DFT results

## F-43m SiGe containing 8.7×10²⁰ cm⁻³ of Al_Si defects (3.7% of Si sites), neutral dopants arranged periodically in an ordered alloy, cell fixed to the undoped r2SCAN cell
r²SCAN results
remark: not checked against measurements
change from spin-orbit coupling in the Fermi level's depth in the band (undoped host with as many holes in rigid bands): 0.055 eV

## amorphous InGaZnO4 (cooled at 3 K/ps), Ga atom (bonded to 5 O; 2.93 Å from the defect) at an O vacancy holding one H (charge -1; as H on metal; the missing O was bonded to 2 Ga and 1 Zn; nearest metals Ga at 1.6 Å, Zn at 1.7 Å, Ga at 2.1 Å, Ga at 3.1 Å and Zn at 3.5 Å)
r²SCAN results
remark: such values missed their lab check; a learned potential made the glass; it may ionize in a larger cell; metals trap two of the electrons, and in HSE06 such forms are almost never as stable as charge +1
quadrupole coupling C_Q of ⁷¹Ga: -18.8 MHz
field-gradient asymmetry η: 0.51

## alpha-cristobalite SiO₂ (101) surface, single silanol coverage 4.9 /nm², reaction O-H* + InMe3 → O-InMe2* + CH4 (first ligand exchange), A = 1.63 nm² per surface cell
ωB97M-V//r2SCAN+rVV10 with a CCSD(T) cluster correction results
remark: not checked against measurements
adsorption energy before reaction (negative if bound): -0.85 eV
reaction energy (from the separated reactants to the separated products): -1.88 eV
reaction energy (from the separated reactants to the adsorbed products, before desorption): -2.06 eV
desorption energy of the gaseous product: 0.17 eV

## ZB gallium arsenide, gallium monovacancy (V_Ga), charge state -3, free-carrier scattering neglected, defect concentration 1 × 10²⁰ cm⁻³
HSE06 (partly with r2SCAN force constants) + T-matrix and Boltzmann transport results
remark: the same calculation in r2SCAN missed its lab check on dopants that give free carriers; the defect's scattering is probably a little low; the change in the bonds probably reaches beyond the atoms calculated; from a small supercell, whose images affect the defect strongly; a lower structure may have been missed; this charge state may not be the stable one
lattice thermal conductivity at 300 K (free paths limited by boundaries to 20 nm): 4.83 W/(m K)
lattice thermal conductivity at 300 K (free paths limited by boundaries to 100 nm): 8.19 W/(m K)
lattice thermal conductivity at 300 K (free paths limited by boundaries to 1000 nm): 13.0 W/(m K)

## dissociative attachment of a free electron to CH₃Cl (gas phase, products CH₃⁻ and Cl)
CCSD(T)//ωB97X-D3(BJ) results
remark: not checked against measurements
thermochemical threshold energy at 0 K: 3.44 eV

## La-substituted Al₀.₇₅Sc₀.₂₅N in the layered hexagonal phase, kept flat, with La at 8.33% cation-site occupancy, in-plane lattice fixed to that of wurtzite (0001) at 0% biaxial strain, one Al₃₂Sc₁₂La₄N₄₈ special quasirandom structure
LDA results
remark: not checked against measurements
energy relative to the wurtzite film: 300.0 meV per formula unit

## gaseous PtMe, name: methylplatinum
ωB97M-V//ωB97X-D3(BJ) results
remark: spin-contaminated
Pt 6s share of the orbital emptied by vertical ionization: 45 %
Pt 5d share of the orbital emptied by vertical ionization: 39 %
C 2p share of the orbital emptied by vertical ionization: 14 %
root-mean-square radius of the orbital emptied by vertical ionization: 1.5 Å

## CH/NiSi(010) adlayer (Ni/Si-terminated substrate, axes b < a < c), in-plane cell area 1.16 nm²
rev-vdW-DF2 results
remark: not checked against measurements; the surface itself rearranges
mean formation energy per adsorbate (8.7 per nm², against CH4(g) and H2(g)): 1.40 eV
mean formation energy per adsorbate (10.4 per nm², against CH4(g) and H2(g)): 1.55 eV
mean formation energy per adsorbate (13.9 per nm², against CH4(g) and H2(g)): 1.74 eV

## HfZrO₄ (HZO) (space group Pc, monoclinic), Mg replacing Hf adjacent to N replacing O (Mg_Hf–N_O), alloy with ordered site occupancies, energetically preferred defect structure taken separately for each charge
r²SCAN results
remark: not checked against measurements
relaxation volume (charge +2, Fermi level at the valence band top): 3.6 Å³
relaxation volume (charge +2, Fermi level at the conduction band bottom): 7.8 Å³

## vacancy of B in free-standing monolayer h-BN
r2SCAN+rVV10 + spin-orbit coupling results
remark: such values missed their lab check
transition level above valence band (0/-1): 1.72 eV
transition level relative to the vacuum level (0/-1): -4.32 eV
transition level above valence band (-1/-2): 5.56 eV
transition level relative to the vacuum level (-1/-2): -0.48 eV

## cyclo[C(C(CH₂)₂)CH(O)CHC(CH)CHCH]* on Ru(0001)
RPBE//rev-vdW-DF2 results
remark: the same calculation in rev-vdW-DF2 missed its lab check
formation energy (against CH4(g), H2O(g) and H2(g)): 12.63 eV

## NaAg₂ (space group Fd3̄m, cubic), r2SCAN-optimized geometry
LAK + Boltzmann transport with a constant mean free path results
remark: not checked against measurements
transverse orbital magnetoresistance Δρ/ρ (averaged over three axes, with field times mean free path at 100 T nm): 1.2 %
transverse orbital magnetoresistance Δρ/ρ (averaged over three axes, with field times mean free path at 1000 T nm): 35 %
longitudinal orbital magnetoresistance Δρ/ρ (averaged over three axes, with field times mean free path at 100 T nm): 0.40 %
longitudinal orbital magnetoresistance Δρ/ρ (averaged over three axes, with field times mean free path at 1000 T nm): 21 %

## Si–C bond cleavage in SiF₃-CH₂SiH₃ (SiC or SiCO cluster model) via acid hydrolysis with H₃O⁺ in water, 3 extra explicit H2O, [etchant] = 1 M, associative alternative to the lowest pathway found
PBE0-D3(BJ)/SMD//B3LYP-D4 results
remark: this method missed its lab check; probably too high, as the hydronium must stay beside the bond
Gibbs energy barrier at 25 °C (largest rise from the reactants or any minimum reached first): 181.1 kJ/mol

## gas-phase dissociative ionization e⁻ + P(vinyl)3 → P(vinyl)2 + C2H3⁺ + 2 e⁻
CCSD(T)//ωB97X-D3(BJ) results
remark: not checked against measurements
thermochemical threshold energy at 0 K: 11.79 eV

## polar orthorhombic (Pca21) HfO2 with Al on 12.5% of the cation sites, Ti on 6.25% of the cation sites and compensating vacancies on 3.12% of the O sites, stress-free, one quasi-random Hf26Al4Ti2O62 cell, uniform polarization reversal through the tetragonal structure
r2SCAN+rVV10 results
remark: not checked against measurements; the polar phase is strongly distorted; includes an atom's hop to another site; the tetragonal structure is distorted
switching barrier: 22.4 meV per formula unit
energy of the reversed state relative to the start, with the dopants left in place: 5.0 meV per formula unit
spontaneous polarization (half the charge switched along c): 32.2 μC/cm²

## amorphous In-Ga-Zn oxide (In:Ga:Zn = 4:1:1), O atom (bonded to 1 In and 3 Zn; 3.78 Å from the defect) at interstitial H (charge +1; as a hydroxyl; nearest metals Zn at 2.2 Å, Zn at 2.3 Å, In at 2.7 Å, In at 2.7 Å and In at 2.8 Å)
r²SCAN results
remark: such values missed their lab check; a learned potential made the glass; includes a lasting rearrangement of the glass
quadrupole coupling C_Q of ¹⁷O: -2.03 MHz
field-gradient asymmetry η: 0.59